crystal	symmetry	case	theory	result
Al₂TiS₄	No. 59	-	r²SCAN+rVV10	ρ_calc 3.04 g/cc; signed distance to the hull of all other phases (positive above) 43 meV atom⁻¹; energy of cohesion 4.87 eV per atom; D(EF) 0.14 per eV per atom
PmP₂O₆Br	No. 14	-	r²SCAN+rVV10	ρ_calc 3.94 g/cc; signed distance to the hull of all other phases (positive above) 31 meV atom⁻¹
HfMoRu	Cmmm	-	DFT-r2SCAN	ρ_calc 12.65 g/cc; signed distance to the hull of all other phases (positive above) 19 meV atom⁻¹; energy of cohesion 6.65 eV per atom; D(EF) 0.32 per eV per atom
HfCO₄	No. 2	-	r²SCAN+rVV10	ρ_calc 5.76 g/cc; signed distance to the hull of all other phases (positive above) 55 meV atom⁻¹; energy of cohesion 6.87 eV per atom
GeRu2O5	C2/c	-	DFT-r2SCAN	ρ_calc 7.10 g/cc; signed distance to the hull of all other phases (positive above) 118 meV atom⁻¹; energy of cohesion 5.07 eV per atom
YPtGe	No. 109	-	DFT-r2SCAN	ρ_calc 9.46 g/cc; signed distance to the hull of all other phases (positive above) 75 meV atom⁻¹; energy of cohesion 5.72 eV per atom; D(EF) 0.49 per eV per atom
YGa₃Ge	No. 160	no spin	DFT-r2SCAN	ρ_calc 5.66 g/cc; energy of cohesion 3.66 eV per atom; D(EF) 0.441 per eV per atom
Bi₂FeTe₅	No. 6	-	r²SCAN+rVV10	ρ_calc 6.60 g/cc; signed distance to the hull of all other phases (positive above) 88 meV atom⁻¹; energy of cohesion 2.94 eV per atom